DFT results

| Crystal | Symmetry | System | Method | Result | expt. |
|---|---|---|---|---|---|
| BiSbO₄ | Cmmm, orthorhombic | +2.4% uniaxial deformation along [010], cell otherwise fixed | GGA-PBE | E_strain 4.956 meV per atom; uniaxial stress σ (positive in tension) 4.597 GPa | - |
| In₃PAs₂ | Pmm2, orthorhombic | +1% biaxial strain parallel to (001) | r2SCAN meta-GGA | E_strain 1.409 meV per atom; avg. in-plane stress (+ = tension) 0.809 GPa | - |
| niobium carbide (Nb₂C) | P3̄m1, trigonal | +2.4% equibiaxial strain in (0001), other strain components zero | GGA-PBE | theoretical Eg 0.00 eV | unstrained NbC0.5 (alloy, orthorhombic): band gap = 0 eV (a metal, no gap) |
| RbInTe2 | I4/mcm | - | PET-OMat-S (machine-learned potential) | heat of formation -0.72 eV/atom | - |
| gallium aluminum arsenide (Ga₅AlAs₆) | Cm, monoclinic | - | vdW-DF-cx | theoretical minimum direct band gap 0.565 eV | - |
| molybdenum telluride (MoTe₂) | Pa3̄, cubic | pressurized to 1.5 GPa | rev-vdW-DF2 | total magnetic moment per atom 0.66 μB per atom | - |
| barium zirconium titanium oxide (Ba₂ZrTiO₆) | P4/mmm, tetragonal | +1% biaxial strain parallel to (001) | GGA-PBE | volume per atom 14.3 A^3/atom | - |
| silver copper bromide (AgCuBr₂) | P3m1, trigonal | - | GGA-PBEsol | heat of formation -0.34 eV/atom | - |
| Ni₄AgCuSn₂ intermetallic | R3̄m, rhombohedral | - | DFT-LDA | density of states N(E) averaged over approximately EF ± 0.2 eV 0.556 states/eV per atom | - |
| Au₈O₃S | P4̄2m, tetragonal | - | GGA-PBEsol | electron effective mass m* 0.60 mₑ | - |
| Ge₇SiC₈ | P3m1, trigonal | -1.6% biaxial strain parallel to (0001) | rev-vdW-DF2 | volume per atom 12.5 A^3/atom | - |
| fluorite-type CoSi₂ | - | [001], [110] shear strain component = +3% | GFN1-xTB (tight binding) | lowest Γ-point phonon frequency excluding acoustic modes (imaginary reported as negative) 302.2 cm⁻¹ | - |
| titanium platinum selenide (TiPt₂Se₆) | P3̄m1, trigonal | -1.2% biaxial strain parallel to (0001) | PBE+D3(BJ) | strain perpendicular to the (0001) plane 1.355 % | - |
| bismuth aluminum oxide (BiAlO₃) | R3m, rhombohedral | +1.5% equibiaxial strain in (0001), other strain components zero | GGA-PBEsol | electron effective mass m* 0.32 mₑ | - |
| indium chromium oxide (In₂CrO₆) | P3̄1m, trigonal | [0001] axis strained uniaxially by -1.5% | MACE-MPA-0+D3(BJ) (machine-learned potential) | lowest Γ-point phonon frequency excluding acoustic modes (imaginary reported as negative) 48.47 cm⁻¹ | - |
| RuNi | P4/nmm | - | PET-OMat-S (machine-learned potential) | volume per atom 12.4 A^3/atom | - |